DFT results

Bi3NbO5 (P-1) by r2SCAN+rVV10 -> cell volume per atom 17.9 Å³/atom
Y2MgSe4 (C2/m) by r2SCAN+rVV10 -> cell volume per atom 26.2 Å³/atom